Formula, Functional, Remark, Nearest surface Ir distance from adsorbate C [angstrom], Nearest surface Ir distance from adsorbate H [angstrom], Longest intra-adsorbate C-C bond length [angstrom], C–H bond distance in the adsorbate [angstrom]
cyclo-CCH2CH2CHCHCH2CH2CH adsorption structure on Ir(100), rev-vdW-DF2, "some starts fell apart, so it may be short-lived", 2.06, 1.90, 1.55, 1.17